Computed values

Compound & Symmetry & Functional & Result \\
\hline
NiMnSc2O6 & P21/c & r2SCAN+U & pressure coefficient of the band gap dE_g/dP 14.9 meV/GPa; theoretical ∂E$_g$/∂(ln V) -2.90 eV; theoretical V(∂E$_g$^dir/∂V) -2.52 eV; logarithmic derivative of the magnetic moment with respect to volume 0.21; incompressibility K 195 GPa \\
SrPd$_3$Te & No. 107 & r2SCAN & palladium 4d occupation number per atom 9.4; mean energy of the filled palladium 4d states measured from the Fermi level -2.67 eV; tellurium 5s occupation number per atom 1.7; mean energy of the filled tellurium 5s states measured from the Fermi level -12.68 eV; tellurium 5p occupation number per atom 4.4; mean energy of the filled tellurium 5p states measured from the Fermi level -4.41 eV \\
Y$_{12}$Co$_6$Al & No. 204 & r2SCAN & yttrium 4d occupation number per atom 2.1; mean energy of the filled yttrium 4d states measured from the Fermi level -1.44 eV; cobalt 3d occupation number per atom 7.9; mean energy of the filled cobalt 3d states measured from the Fermi level -1.80 eV; aluminum 3p occupation number per atom 2.7; mean energy of the filled aluminum 3p states measured from the Fermi level -1.29 eV \\
MgCu$_3$Al$_2$ & No. 123 & r2SCAN & size of the Al NMR quadrupolar coupling C$_Q$ 0.847 MHz; max. NQR freq. (Al) 0.254 MHz \\